DFT results

HSE06 run on 6H-SiC (space group P63mc) finished: calculated smallest direct gap = 4.12 eV, bandgap calculated with spin–orbit coupling (SOC) = 2.90 eV; vs experiment: band gap 3.02 eV (6H, 0 K, indirect); SiC (cubic, F-43m): smallest direct gap 6.0 eV (300 K)
HSE06 run on FrCaI3 (space group P63/mmc, no. 194) finished: calculated smallest direct gap = 4.35 eV, bandgap calculated with spin–orbit coupling (SOC) = 4.05 eV, calculated E_g^dir (with SOC) = 4.05 eV
HSE06 run on BaGdCuTe3 (space group Cmcm) finished: calculated smallest direct gap = 1.46 eV, bandgap calculated with spin–orbit coupling (SOC) = 0.95 eV
HSE06 run on SrFeF4 (space group C2/c, no. 15) finished: calculated smallest direct gap = 3.92 eV
HSE06 run on beta-MgCl2 finished: calculated smallest direct gap = 6.95 eV, bandgap calculated with spin–orbit coupling (SOC) = 6.94 eV; vs experiment: MgCl2 (R-3m): band gap 9.2 eV
HSE06 run on SrCuHg2F8 (space group P-1, no. 2) finished: calculated smallest direct gap = 4.06 eV, bandgap calculated with spin–orbit coupling (SOC) = 3.87 eV
r²SCAN+U run on Sr3CuTa2O9 (space group C2/m, no. 12) finished: calculated smallest direct gap = 2.57 eV, bandgap calculated with spin–orbit coupling (SOC) = 2.56 eV
r²SCAN+rVV10 run on CsLiHg2Br6 (space group R-3, no. 148) finished: calculated smallest direct gap = 2.53 eV, bandgap calculated with spin–orbit coupling (SOC) = 2.40 eV